Calculated properties

Crystal, Space group, System, Theory, Remark, CBM effective mass [m_e]
RbTaI6, "R-3m, no. 166", -, DFT (LDA), doubtful: the result may owe much to the strain of another method's geometry, 1.66
H6VO3F3, R3m, at 3 GPa, DFT-PBEsol, doubtful: the gap is so narrow that the bands may be inverted, 6.88
Sn5S2SeTe2, I4mm, -, mTASK, -, 0.18
C4H8N10O8, P-1, at 3 GPa, rVV10, doubtful, 4.23
C4H12F4O2Se2Sn2, "P-1, no. 2", at 1 GPa, rVV10, -, 1.31
SiF4, "C2/c, no. 15", with the lattice vectors of GeF4, rVV10, -, 0.63
high-pressure clinoenstatite (MgSiO3), -, strained +3.6% in shear between [001] and [010], DFT (r2SCAN), -, 0.42
Mn2GeI6, "P-31m, no. 162", -, r2SCAN+rVV10, doubtful, 1.94
Ca2AgCuS2F2, P-4m2, -, DFT-PBEsol, -, 0.33
Rb2SnClBr5, I4mm, -, rev-vdW-DF2, -, 0.31
ScAgZrSe4, "Imma, no. 74", -, vdW-DF-cx, doubtful: the gap is so narrow that the bands may be inverted, 0.21
monoclinic Ga2Se3, -, under uniaxial strain of +2% in the [001] direction, DFT-PBEsol, -, 0.12